Simulation summary

Calculations on Pt5Ba6O15 in R32 with r²SCAN yield a V/N of 16 Å³ per atom.
With r²SCAN, we obtain for Bi2UO6 in P-3m1 (biaxially strained by +3% in the (0001) plane, cell otherwise fixed) a nearest-neighbor distance averaged over all atoms of 2.215 angstrom, a minimum distance from U to its nearest neighbors of 1.982 angstrom and a maximum first-shell U–neighbour separation r_max of 1.982 angstrom.